DFT results

* B2 AlGd(110) surface, 7.6 Å thick layer: PBEsol net moment 3.73 μB/atom
* Cu6Ni6AgCo2 (Fmm2): PBEsol net moment 0.41 μB/atom
* AlAu4Ti3 (I4/mmm): r²SCAN net moment 0.28 μB/atom
* YbGdCu4 (I-4m2): TM (remark: 4f moments left out) net moment 1.22 μB/atom
* Cu4Pt, (001) surface slab, ca. 7 Å thick, outermost copper exchanged for cobalt: HSE06 net moment 0.92 μB/atom
* Ni2NdSb2 (P4/nmm): r²SCAN net moment 0.69 μB/atom
* InZn3Eu2 (Cm): HSE06 net moment 2.43 μB/atom
* Sn2IrEu(001) surface (Cmcm), 7.5 Å thick layer: HSE06 net moment 1.76 μB/atom
* cubic FeAgCs2Cl6(110) surface, 14.3 Å thick layer: r²SCAN+rVV10 (remark: not the ground state) net moment 0.50 μB/atom
* BiMnCuSe3 (P21/m): r²SCAN+rVV10 (remark: not the ground state) net moment 0.83 μB/atom
* Bi2CuU(100) surface (P4/nmm), 6.8 Å thick layer: mTASK (remark: not the ground state) net moment 0.71 μB/atom
* MoWGe4, (110) surface slab, ca. 9 Å thick, outermost molybdenum exchanged for vanadium: r²SCAN net moment 0.24 μB/atom
* CuAuNi2(110) surface (P4mm), 7.7 Å thick layer: WC net moment 0.28 μB/atom
* Pd4MnTi3(110) surface (P4/mmm), 6.5 Å thick layer: r²SCAN (remark: doubtful) net moment 0.19 μB/atom
* half-Heusler SnPtMn (F-43m): HSE12s net moment 1.48 μB/atom; vs observed: saturation moment per atom 1.14 μB (C1b)
* AgCo (P-3m1): HSE06 net moment 1.03 μB/atom
* NiInF6(10-10) surface (R-3), 7.3 Å thick layer: r²SCAN net moment 0.23 μB/atom
* AlFeMnW(110) surface (F-43m), 4.1 Å thick layer: PBEsol net moment 0.50 μB/atom
* Cu3Pd3Cr(0001) surface (P63/m), 11.0 Å thick layer: GAM (remark: not the ground state) net moment 0.60 μB/atom
* Fe6SiSnGe (P-6): TASK net moment 1.53 μB/atom
* NdTe2 (P4/nmm): rMS-RPBEl net moment 1.07 μB/atom
* GaCoRhHf(110) surface (F-43m), 6.5 Å thick layer: r²SCAN net moment 0.26 μB/atom
* Al2CoRu2(001) surface (I4/mmm), 14.0 Å thick layer: HISS net moment 0.53 μB/atom
* Ag6Co2TiZr7 (I4mm): PBEsol net moment 0.09 μB/atom
* AlGa2Mn3(100) surface (Cmmm), 5.7 Å thick layer: PBEsol net moment 1.33 μB/atom
* Mn4NbZr(10-10) surface (P-3m1), 12.5 Å thick layer: TASK net moment 1.87 μB/atom
* CrLaCl5F (I4mm): HSE06 net moment 0.38 μB/atom
* CrK3H6 (Fm-3m): HSE06 net moment 0.30 μB/atom
* Zn2CuP2O8(001) surface (P-1), 18.4 Å thick layer: PBEsol net moment 0.08 μB/atom
* Ni8Te(001) surface (I4/mmm), 3.6 Å thick layer: PBEsol net moment 0.44 μB/atom
* VRb2Cl4Br2 (I4/mmm): r²SCAN+D3(BJ)-ATM net moment 0.11 μB/atom
* Cu2Ti, (10-10) surface slab, ca. 7 Å thick, outermost copper exchanged for cobalt: MS1 net moment 0.46 μB/atom